Calculated properties

Experimentally, Ta (Im-3m) has a bulk modulus of 200 GPa (298 K, isothermal). At the DFT (PBEsol) level, Ta in Im-3m shows a bulk modulus of 207 GPa. At the PET-OMat-S (machine-learned potential) level, tantalum pentoxide in Pmmn, #59 (ε_biax = +1% in the (100) plane) shows an energy relative to the unstrained cell of 2.920 meV/atom and a mean in-plane stress, positive in tension of 3.187 GPa.